Computed values

We ran PBE0-D3(BJ)/SMD//B3LYP-D4 on Si-O hydrolysis aided by H2NCH2CH2NH2 (aqueous, SiO2 modeled as the cluster SiF3-OSiH3) (3 further explicit waters, etchant at 1 mol/L, associative path) (remark: this method missed its lab check; another path, with a much lower barrier, may be taken instead) and found that its Gibbs energy of activation at 25 °C taken as the largest increase from the reactants or any preceding minimum is 45.8 kJ/mol and its log10 of the reaction rate per bond in 1/s from the Eyring equation at 25 °C with 1 M etchant is 4.8.
We ran ωB97M-V/SMD//B3LYP-D4 on the attack of HF2⁻ on Si(CH2SiH3)(OH)2-CH2SiH3 (a cluster representing SiC or SiCO) with Si–C cleavage in water (3 further explicit waters, etchant at 1 mol/L, associative path) (remark: this method missed its lab check) and found that its Gibbs energy of activation at 25 °C taken as the largest increase from the reactants or any preceding minimum is 148.1 kJ/mol, its log10 of the reaction rate per bond in 1/s from the Eyring equation at 25 °C with 1 M etchant is -13.1 and its log10 k_Eyring (second order, per bond, k in L mol⁻¹ s⁻¹, dilute limit, 25 °C) is -13.1.
When the aqueous cleavage of the Si-Si bond of Si(OH)-Si across the dimer of a nine-atom cage cut from Si(100) and capped with H (a cluster model of silicon) by water (3 further explicit waters, in pure water, direct path with no adduct) is calculated with ωB97M-V/C-PCM//B3LYP-D4 (remark: this method missed its lab check; a lower path may exist), the Gibbs energy of activation at 25 °C taken as the largest increase from the reactants or any preceding minimum is 83.4 kJ/mol and the log10 of the per-bond transition state theory rate in s⁻¹ at 25 °C in pure H2O is -1.8.
When the aqueous cleavage of the Si-O bond of Si(OSiH3)F2-OSiH3 (a cluster model of SiO2) by H3PO4 with H3O⁺ (3 further explicit waters, etchant at 1 mol/L, its parts already together, associative path) is calculated with ωB97M-V/SMD//B3LYP-D4 (remark: this method missed its lab check), the Gibbs energy of activation at 25 °C taken as the largest increase from the reactants or any preceding minimum is 61.8 kJ/mol and the lg(k/s⁻¹) per bond from Eyring theory at 25 °C and c(preassociated etchant) = 1 mol/L is 2.0.
When the aqueous-phase reaction of F⁻ with Si(SiH3)2(OH)-SiH3 (Si cluster model) that breaks the Si-Si bond (2 further explicit waters, etchant at 1 mol/L, associative path) is calculated with r2SCAN-D4/SMD//B3LYP-D4 (remark: this method missed its lab check), the Gibbs energy of activation at 25 °C taken as the largest increase from the reactants or any preceding minimum is 53.4 kJ/mol and the log10 of the reaction rate per bond in 1/s from the Eyring equation at 25 °C with 1 M etchant is 3.4.
We ran ωB97M-V/SMD//B3LYP-D4 on the aqueous cleavage of the Si-O bond of Si(OH)2-O in the ring Si(OH)2O(Si(OH)2O)3 (a cluster model of SiO2) by water (3 further explicit waters, in pure water, an alternative to the lowest path found, associative path) (remark: this method missed its lab check) and found that its Gibbs energy of activation at 25 °C taken as the largest increase from the reactants or any preceding minimum is 82.3 kJ/mol.
We ran ωB97M-V/C-PCM//B3LYP-D4 on the aqueous cleavage of the Si-Si bond of Si(OSiH3)(SiH3)2-SiH3 (a cluster model of silicon under its native oxide) by water (3 further explicit waters, in pure water, an alternative to the lowest path found, associative path) (remark: this method missed its lab check) and found that its Gibbs energy of activation at 25 °C taken as the largest increase from the reactants or any preceding minimum is 131.2 kJ/mol.
When water-induced Si–C bond rupture in a low-κ organosilicate modeled as a Si(OH)2F-CH3 cluster in aqueous solution (3 further explicit waters, in pure water, an alternative to the lowest path found, associative path) is calculated with ωB97M-V/C-PCM//B3LYP-D4 (remark: this method missed its lab check), the Gibbs energy of activation at 25 °C taken as the largest increase from the reactants or any preceding minimum is 190.7 kJ/mol.
When the aqueous cleavage of the Si-O bond of SiF2-O in the ring SiF2O(SiH2O)4 (a cluster model of SiO2) by water (3 further explicit waters, in pure water, an alternative to the lowest path found, associative path) is calculated with PBE0-D3(BJ)/SMD//B3LYP-D4 (remark: this method missed its lab check), the Gibbs energy of activation at 25 °C taken as the largest increase from the reactants or any preceding minimum is 41.9 kJ/mol.
We ran LC-ωPBE-D3(BJ)/SMD//B3LYP-D4 on Sc–N hydrolysis (cluster: Sc(OH)2(H2O)-NHSc(OH)2(H2O), model for: ScN, reagent and solvent: water) (3 further explicit waters, in pure water, hydrolysis) (remark: this method missed its lab check; the metal has fewer neighbors than in many solids, so may react far more easily than its film; the metal may hold too few waters; ωB97M-V's barriers on metals are below measured ones; forms with a further bridge, which can be much lower, were left out) and found that its Gibbs energy of activation at 25 °C taken as the largest increase from the reactants or any preceding minimum is 52.7 kJ/mol and its log10 of the per-bond transition state theory rate in s⁻¹ at 25 °C in pure H2O is 3.6.
We ran DLPNO-CCSD(T)/CBS//B3LYP-D4 plus ωB97M-V/SMD solvation on the aqueous cleavage of the Si-N bond of Si(OH)3-NH2 (a cluster model of silicon nitride) by HF (3 further explicit waters, etchant at 1 mol/L, associative path) (remark: this method missed its lab check; ωB97M-V's Si-N barriers are far below those from measured etch rates) and found that its Gibbs energy of activation at 25 °C taken as the largest increase from the reactants or any preceding minimum is 15.7 kJ/mol and its log10 of the reaction rate per bond in 1/s from the Eyring equation at 25 °C with 1 M etchant is 10.0.
When the Si–N bond-breaking reaction between NH2O⁻ and a cluster mimicking silicon nitride (Si(NHSiH3)3-NH2) under aqueous conditions (3 further explicit waters, etchant at 1 mol/L, associative path) is calculated with ωB97M-V/SMD//B3LYP-D4 (remark: this method missed its lab check; a lower path may exist; ωB97M-V's Si-N barriers are far below those from measured etch rates), the Gibbs energy of activation at 25 °C taken as the largest increase from the reactants or any preceding minimum is 65.0 kJ/mol, the log10 of the reaction rate per bond in 1/s from the Eyring equation at 25 °C with 1 M etchant is 1.4 and the log10 k_Eyring (second order, per bond, k in L mol⁻¹ s⁻¹, dilute limit, 25 °C) is 1.4.
We ran ωB97M-V/SMD//B3LYP-D4 on the aqueous cleavage of the Ge-O bond of Ge(OH)2F-OSiH3 (a cluster model of SiGe's oxide) by HF with H3O⁺ (3 further explicit waters, etchant at 1 mol/L, its parts already together, associative path) (remark: this method missed its lab check) and found that its Gibbs energy of activation at 25 °C taken as the largest increase from the reactants or any preceding minimum is 40.1 kJ/mol and its lg(k/s⁻¹) per bond from Eyring theory at 25 °C and c(preassociated etchant) = 1 mol/L is 5.8.
We ran ωB97M-V/C-PCM//B3LYP-D4 on the aqueous cleavage of the Si-N bond of SiF2-NH in the ring SiF2NH(SiH2NH)2 (a cluster model of silicon nitride) by OH⁻ (3 further explicit waters, etchant at 1 mol/L, associative path) (remark: this method missed its lab check; ωB97M-V's Si-N barriers are far below those from measured etch rates) and found that its Gibbs energy of activation at 25 °C taken as the largest increase from the reactants or any preceding minimum is 50.6 kJ/mol and its log10 of the reaction rate per bond in 1/s from the Eyring equation at 25 °C with 1 M etchant is 3.9.
We ran ωB97M-V/SMD//B3LYP-D4 on aqueous-phase rupture of the Si–O linkage by H3PO4 in hafnium silicate modeled as the cluster Si(OH)3-OHf(OH)3 (3 further explicit waters, etchant at 1 mol/L, associative path) (remark: this method missed its lab check; the metal has fewer neighbors than in many solids, so may react far more easily than its film; the metal may hold too few waters; forms with a further bridge, which can be much lower, were left out) and found that its Gibbs energy of activation at 25 °C taken as the largest increase from the reactants or any preceding minimum is 63.9 kJ/mol and its log10 of the reaction rate per bond in 1/s from the Eyring equation at 25 °C with 1 M etchant is 1.6.
When NH2O⁻-induced Si–H bond rupture in SiH(SiH3)2-H (a molecular model of silicon) in aqueous media (3 further explicit waters, etchant at 1 mol/L, associative path) is calculated with ωB97M-V/SMD//B3LYP-D4 (remark: this method missed its lab check), the Gibbs energy of activation at 25 °C taken as the largest increase from the reactants or any preceding minimum is 71.0 kJ/mol, the log10 of the reaction rate per bond in 1/s from the Eyring equation at 25 °C with 1 M etchant is 0.4 and the log10 k_Eyring (second order, per bond, k in L mol⁻¹ s⁻¹, dilute limit, 25 °C) is 0.4.
We ran PBE0-D3(BJ)/SMD//B3LYP-D4 on HF2⁻-induced splitting of Si(OSiH3)2F-OSiH3 (SiO2 model cluster) at its Si–O bond under aqueous conditions (3 further explicit waters, etchant at 1 mol/L, a second alternative to the lowest path found, associative path) (remark: this method missed its lab check) and found that its Gibbs energy of activation at 25 °C taken as the largest increase from the reactants or any preceding minimum is 58.7 kJ/mol.
We ran ωB97M-V/SMD//B3LYP-D4 on the reaction of HBr with Al(OH)2(H2O)–NHAl(OH)2(H2O) (model compound for AlN) that cleaves the Al–N linkage in aqueous solution (3 further explicit waters, etchant at 1 mol/L, its parts already together, an alternative to the lowest path found, a path on which the metal first binds the new group) (remark: this method missed its lab check; the metal has fewer neighbors than in many solids, so may react far more easily than its film; the metal may hold too few waters; ωB97M-V's barriers on metals are below measured ones; forms with a further bridge, which can be much lower, were left out) and found that its Gibbs energy of activation at 25 °C taken as the largest increase from the reactants or any preceding minimum is 76.6 kJ/mol.
When the aqueous cleavage of the Ga-O bond of Ga(OH)2(H2O)-OSn(OH)3 (a cluster model of an oxide of In, Ga, Zn or Sn, such as IGZO or ITO) by HCl (3 further explicit waters, etchant at 1 mol/L, its parts already together, a path on which the metal first binds the new group) is calculated with PBE0-D3(BJ)/SMD//B3LYP-D4 (remark: this method missed its lab check; the vibrations don't confirm a saddle; the metal has fewer neighbors than in many solids, so may react far more easily than its film; the metal may hold too few waters; ωB97M-V's barriers on metals are below measured ones; forms with a further bridge, which can be much lower, were left out), the Gibbs energy of activation at 25 °C taken as the largest increase from the reactants or any preceding minimum is 23.0 kJ/mol and the lg(k/s⁻¹) per bond from Eyring theory at 25 °C and c(preassociated etchant) = 1 mol/L is 8.8.
When NH2O⁻-induced splitting of Si(OH)2F-OSi(OH)3 (SiO2 model cluster) at its Si–O bond under aqueous conditions (3 further explicit waters, etchant at 1 mol/L, associative path) is calculated with ωB97M-V/C-PCM//B3LYP-D4 (remark: this method missed its lab check), the Gibbs energy of activation at 25 °C taken as the largest increase from the reactants or any preceding minimum is 56.3 kJ/mol and the log10 of the reaction rate per bond in 1/s from the Eyring equation at 25 °C with 1 M etchant is 2.9.
We ran ωB97M-V/SMD//B3LYP-D4 on the Ge–H bond-breaking reaction of Ge(OH)3-H with water in the aqueous phase (3 further explicit waters, in pure water, associative path) (remark: this method missed its lab check; ωB97M-V's barriers for Ge and SiGe are far above those from measured etch rates) and found that its Gibbs energy of activation at 25 °C taken as the largest increase from the reactants or any preceding minimum is 145.4 kJ/mol and its log10 of the per-bond transition state theory rate in s⁻¹ at 25 °C in pure H2O is -12.7.
We ran PBE0-D3(BJ)/SMD//B3LYP-D4 on the reaction in which HF2⁻, accompanied by NH4⁺, splits the Si–N bond of the silicon nitride model fragment Si(NH2)2F-NHSiH3 in an aqueous medium (3 further explicit waters, etchant at 1 mol/L, its parts already together, associative path) (remark: this method missed its lab check; probably overstates the barrier, as another protonated group would leave first; another path, with a much lower barrier, may be taken instead; ωB97M-V's Si-N barriers are far below those from measured etch rates) and found that its Gibbs energy of activation at 25 °C taken as the largest increase from the reactants or any preceding minimum is 56.6 kJ/mol and its lg(k/s⁻¹) per bond from Eyring theory at 25 °C and c(preassociated etchant) = 1 mol/L is 2.9.
When the reaction of HO2⁻ with SiHF-Si in aqueous solution (Si-Si bond oxidation, (100)-like edge of a Si10 cage cluster capped with H) (3 further explicit waters, etchant at 1 mol/L, multistep oxidation) is calculated with PBE0-D3(BJ)/SMD//B3LYP-D4 (remark: this method missed its lab check), the Gibbs energy of activation at 25 °C taken as the largest increase from the reactants or any preceding minimum is 26.7 kJ/mol and the log10 of the reaction rate per bond in 1/s from the Eyring equation at 25 °C with 1 M etchant is 8.1.
We ran LC-ωPBE-D3(BJ)/SMD//B3LYP-D4 on wet-chemical Si-H bond oxidation by aqueous H2O2 in a Si(SiH3)3-H cluster representing silicon (3 further explicit waters, etchant at 1 mol/L, an alternative to the lowest path found, one-step oxidation) (remark: this method missed its lab check; a closed shell was kept, though an open one is lower) and found that its Gibbs energy of activation at 25 °C taken as the largest increase from the reactants or any preceding minimum is 205.0 kJ/mol.